Formula & Space group & System & Theory & Remark & Magnetic moment [μB/atom] \\
\hline
EuMg2La & Fm-3m & - & BLYP+U+SOC & - & 1.84 \\
CoMnVS4 & Cm & spins up-up-down & AM05 & - & 0.09 \\
U$_2$N$_2$Te & I4/mmm & +1.8% [100]/[001] shear strain & PBEsol & - & 0.80 \\
Ti$_4$Ir$_2$Co$_4$NiPtAl$_4$ & I-42m & - & r2SCAN & - & 0.37 \\
V4SSe6Te & Cm & on the lattice of Mo4SSe6Te & r²SCAN+D3(BJ) & - & 0.33 \\
MgV$_2$P$_2$O$_{10}$ & C2/m & under uniaxial strain of -1% in the [010] direction & PBEsol+SOC & - & 0.13 \\
Sn$_2$CrTe$_2$F$_2$ & P-4m2 & +4.5% (001) biaxial strain, out-of-plane dimension fixed & PBEsol & not the ground state & 0.00 \\
V$_2$Pt$_3$S$_6$Se$_4$ & P3m1 & - & rev-vdW-DF2 & - & 0.15 \\
VSeTe & P3m1 & - & rev-vdW-DF2 & - & 0.25 \\
Hf$_2$TaVS$_8$ & P3m1 & cell parameters taken from Hf$_2$TaZrS$_8$ & vdW-DF2 & doubtful & 0.09 \\
VAg3 & Pm-3m & - & TM & - & 0.88 \\
CrPt$_4$ & P-1 & biaxial ε$_∥$ = -1.2%, (100) plane & r2SCAN & - & 0.00 \\